{"compound": "FeRh5Ni2", "space_group": "I4/mmm", "method": "PET-OMat-S (machine-learned potential)", "remark": "without LO-TO splitting", "maximum zone-center phonon frequency (no LO-TO splitting) [cm-1]": 246}